Simulation summary

RuIrZnGe (No. 216) by r2SCAN -> unscreened intraband plasma energy 6.55 eV, position of the lowest plasmon resonance 19.88 eV, solar energy absorption of an opaque layer 43 %, daylight transmittance of a 10 nm film 29 %, average interband ε₂ between 800 and 2500 nm 9.6
LaPd₉Au₃ (No. 12) by r2SCAN -> EFG tensor eigenvalue V_zz for La -0.63 ×10²¹ V/m², EFG asymmetry parameter η at the La site 0.50, La quadrupolar coupling constant C_Q (absolute value) 3.12 MHz, highest pure quadrupole resonance frequency of lanthanum 0.650 MHz